DFT results

| crystal | symmetry | system | method | result |
|---|---|---|---|---|
| MoSe₂ | - | 2D sheet, uniaxially strained by +0.5% along a shortest lattice vector | PBE | energy relative to the unstrained cell 0.200 meV/atom; uniaxial stress, positive in tension 0.506 N/m |
| Zn₂MgO₃ | Cmc2₁, No. 36 | under biaxial strain of +2% in the (010) plane | rigid-ion Morse (force field) | energy relative to the unstrained cell 4.257 meV/atom; mean in-plane stress, positive in tension 2.922 GPa |
| perovskite-type NbRbO₃ | Amm2, No. 38 | under biaxial strain of -4.5% in the (001) plane | PBE | energy relative to the unstrained cell 49.41 meV/atom; mean in-plane stress, positive in tension -12.44 GPa |
| Cd₆S₃Se₂Te | P31m, No. 157 | +3% uniaxial strain parallel to [1-100] | PET-OMAD-S (machine-learned potential) | energy relative to the unstrained cell 3.002 meV/atom; uniaxial stress, positive in tension 1.226 GPa |